Calculated properties

[B2GP-PLYP-D3(BJ)//ωB97X-D3(BJ)] gas-phase dissociative electron attachment e⁻ + LaPhCl2 → LaCl2 + Ph⁻ (remark: not checked against measurements): thermochemical threshold energy at 0 K = 2.36 eV
[RPBE//rev-vdW-DF2] dissociation of Al(N(CH3)2)2(Me-amd)* into Al(N(CH3)2)2* and Me-amd* on Al/Ru-terminated RuAl(110), Me-amd: N,N'-dimethylacetamidinate (remark: the reactant is unbound in this method, so this means little): activation barrier from the adsorbed reactant = 0.04 eV
[ωB97M-V//ωB97X-D3(BJ)] gas-phase dissociation Co(CO)(NO)(NMe3) → Co(NO)(NMe3) + CO (remark: not checked against measurements; spin-contaminated): bond dissociation energy at 0 K = 1.15 eV
[HISS] cubic Y2O3 (space group Ia-3, No. 206), Zn on the Y site, on the Y site with 6 O neighbours at a mean 2.28 Å, net spin 3 μB at charge +2 and 2 μB at charge +1, in a metastable form at charge +2 (remark: the same atoms are lower as another defect): mass-weighted displacement ΔQ between the charge states (+2/+1) = 2.99 amu^½ Å, largest displacement of an atom between the charge states (+2/+1) = 0.22 Å